Simulation summary

| compound | symmetry | case | theory | result |
|---|---|---|---|---|
| Rb2CuAuCl6 | No. 139 | - | PBEsol | bulk elastic modulus 19 GPa |
| RhPtNi2 (100) surface | No. 119 | thickness t = 7.3 Å | PBEsol+DMFT | largest persistent d-electron local moment in the paramagnet 0.594 μ_B; largest equal-time local magnetic moment of any d shell 1.289 μ_B; quasiparticle mass renormalisation 1.984 |